First-principles data

Within r²SCAN+rVV10, a Mg adatom on Cu(111) (remark: this method missed its lab check on barriers) is found to have a surface migration energy by the hopping mechanism, easiest direction of 0.023 eV.
Within r²SCAN+rVV10, an isolated Hf adatom on a 1T-SnS2 monolayer (remark: this method missed its lab check on barriers; may depend on the cell and k-mesh) is found to have a surface migration energy by the hopping mechanism, easiest direction of 0.793 eV.
Within RPBE, a Ge adatom on Rh(100) (remark: the same calculation in r2SCAN+rVV10 missed its lab check on barriers) is found to have a surface migration energy by the hopping mechanism, easiest direction of 0.846 eV and an activation energy for adatom exchange with a surface atom of 1.137 eV.